Computed values

Crystal & Symmetry & Theory & Result \\
\hline
orthorhombic CaLaZn$_{10}$ & Pmmm, orthorhombic & r²SCAN & mean atoms-in-molecules (AIM) basin volume for Ca 14.3 Å³; mean atoms-in-molecules (AIM) basin volume for La 22.6 Å³; mean atoms-in-molecules (AIM) basin volume for Zn 17.3 Å³ \\
Ba4InReO8 & Cmmm & r²SCAN & mean atoms-in-molecules (AIM) basin volume for Ba 23.8 Å³; mean atoms-in-molecules (AIM) basin volume for In 11.1 Å³; mean atoms-in-molecules (AIM) basin volume for Re 10.1 Å³; mean atoms-in-molecules (AIM) basin volume for O 14.1 Å³ \\
LaPdPtGe2 & P4/nmm & r²SCAN & mean atoms-in-molecules (AIM) basin volume for La 21.3 Å³; mean atoms-in-molecules (AIM) basin volume for Pd 19.9 Å³; mean atoms-in-molecules (AIM) basin volume for Pt 23.4 Å³; mean atoms-in-molecules (AIM) basin volume for Ge 16.4 Å³ \\
tetragonal Mn$_3$Ni$_{12}$Si & P4/mmm, tetragonal & r²SCAN & mean atoms-in-molecules (AIM) basin volume for Mn 10.0 Å³; mean atoms-in-molecules (AIM) basin volume for Ni 11.2 Å³; mean atoms-in-molecules (AIM) basin volume for Si 10.9 Å³ \\
tetragonal GaTaVO$_6$ & P4$_2$nm, tetragonal & r²SCAN+U & mean atoms-in-molecules (AIM) basin volume for Ga 6.9 Å³; mean atoms-in-molecules (AIM) basin volume for Ta 8.9 Å³; mean atoms-in-molecules (AIM) basin volume for V 6.9 Å³; mean atoms-in-molecules (AIM) basin volume for O 11.9 Å³ \\
orthorhombic SrRhZn$_2$ & Cmcm, orthorhombic & r²SCAN & mean atoms-in-molecules (AIM) basin volume for Sr 20.4 Å³; mean atoms-in-molecules (AIM) basin volume for Rh 24.1 Å³; mean atoms-in-molecules (AIM) basin volume for Zn 20.1 Å³ \\
orthorhombic Ti$_5$AgZn$_6$ & Immm, orthorhombic & r²SCAN & mean atoms-in-molecules (AIM) basin volume for Ti 12.2 Å³; mean atoms-in-molecules (AIM) basin volume for Ag 18.9 Å³; mean atoms-in-molecules (AIM) basin volume for Zn 17.5 Å³ \\
cubic Sc$_2$CoNi & Fm-3m, cubic & r²SCAN & mean atoms-in-molecules (AIM) basin volume for Sc 10.8 Å³; mean atoms-in-molecules (AIM) basin volume for Co 20.5 Å³; mean atoms-in-molecules (AIM) basin volume for Ni 20.9 Å³ \\
orthorhombic Sr$_2$Pd$_2$Au & Immm, orthorhombic & r²SCAN & mean atoms-in-molecules (AIM) basin volume for Sr 19.4 Å³; mean atoms-in-molecules (AIM) basin volume for Pd 25.9 Å³; mean atoms-in-molecules (AIM) basin volume for Au 29.7 Å³ \\
monoclinic CsRh$_5$Se$_8$ & C2/m, monoclinic & r²SCAN & mean atoms-in-molecules (AIM) basin volume for Cs 35.0 Å³; mean atoms-in-molecules (AIM) basin volume for Rh 15.6 Å³; mean atoms-in-molecules (AIM) basin volume for Se 24.2 Å³ \\
PdO2 & R-3m & r²SCAN+rVV10 & mean atoms-in-molecules (AIM) basin volume for Pd 11.2 Å³; mean atoms-in-molecules (AIM) basin volume for O 11.5 Å³ \\
orthorhombic Ti$_2$NiB$_2$ & Cmmm, orthorhombic & r²SCAN & mean atoms-in-molecules (AIM) basin volume for Ti 9.0 Å³; mean atoms-in-molecules (AIM) basin volume for Ni 15.1 Å³; mean atoms-in-molecules (AIM) basin volume for B 9.6 Å³ \\